First-principles data

Within r2SCAN on HSE06 geometries, Ga on Al's site next to a vacancy of Al in wurtzite AlN [P63mc] (charge -1, spin 1, about C1 symmetry, nucleus: Al with 4 N at 1.86 to 1.89 Å, 1.89 Å from the atom with the most spin) is found to have an aluminum-27 nuclear quadrupole coupling eQV_zz/h of 3.86 MHz and a ∫(ρ↑ − ρ↓) dV over the atom's Voronoi cell of 0.001 electrons.

Within DFT-HSE06, N on O's site next to N on O's site in θ-Al2O3 [C2/m] (charge -1, spin 1/2, on the O site with 3 Al at a mean 1.79 Å and the O site with 3 Al at a mean 1.79 Å, about C2h symmetry, nucleus: Al with 3 O at 1.77 to 1.80 Å and 1 N at 1.78 Å, 1.78 Å from the atom with the most spin, mean of 4 alike) (remark: this charge is never the stable one) is found to have an aluminum-27 nuclear quadrupole coupling eQV_zz/h of -8.56 MHz, an EFG asymmetry parameter η of 0.64, a ∫(ρ↑ − ρ↓) dV over the atom's Voronoi cell of 0.003 electrons, a Ns↑ − Ns↓ in the atom's PAW sphere of -0.002 electrons, a p contribution to the site's PAW-sphere spin magnetisation of -0.001 electrons and a d-projected spin magnetization within the atom's PAW sphere of 0.003 electrons.

Al on Mg's site next to a vacancy of Mg in MgO [Fm-3m] (charge +1, spin 1, about C2v symmetry, nucleus: Al with 6 O at 1.91 to 2.05 Å, part of the defect, 3.58 Å from the atom with the most spin) was studied in r2SCAN on HSE06 geometries, where its aluminum-27 nuclear quadrupole coupling eQV_zz/h equals -1.68 MHz and its ∫(ρ↑ − ρ↓) dV over the atom's Voronoi cell equals -0.001 electrons.

Within PBEsol on HSE06 geometries, Al on Y's site in cubic Y2O3 [Ia-3] (charge +2, spin 1, on the Y site with 6 O at a mean 2.28 Å, about C2 symmetry, nucleus: Al with 4 O at 1.82 to 1.86 Å, part of the defect, 2.89 Å from the atom with the most spin) is found to have an aluminum-27 nuclear quadrupole coupling eQV_zz/h of -2.00 MHz and a ∫(ρ↑ − ρ↓) dV over the atom's Voronoi cell of -0.007 electrons.

Within r2SCAN on HSE06 geometries, the complex formed by an aluminum-for-silicon substitution and a germanium-for-silicon substitution in 4H-carborundum (4H polytype, charge 0, spin 1/2, on the hexagonal site of Si and the hexagonal site of Si, about C1 symmetry, nucleus: Al with 4 C at 1.96 to 2.01 Å, part of the defect, 2.01 Å from the atom with the most spin) (remark: probably depends on the cell's size) is found to have an aluminum-27 nuclear quadrupole coupling eQV_zz/h of 5.33 MHz and a ∫(ρ↑ − ρ↓) dV over the atom's Voronoi cell of 0.018 electrons.

Within DD-PBE0 on HSE06 geometries, the complex formed by an aluminum-for-zirconium substitution and a tungsten-for-hafnium substitution in hafnium zirconate (HfZrO4) [Pc] (polar orthorhombic phase, Hf and Zr in alternate (001) planes, charge -2, spin 3/2, about C1 symmetry, nucleus: Al with 6 O at 1.87 to 2.08 Å, part of the defect, 3.62 Å from the atom with the most spin) is found to have an aluminum-27 nuclear quadrupole coupling eQV_zz/h of -3.73 MHz and a ∫(ρ↑ − ρ↓) dV over the atom's Voronoi cell of 0.010 electrons.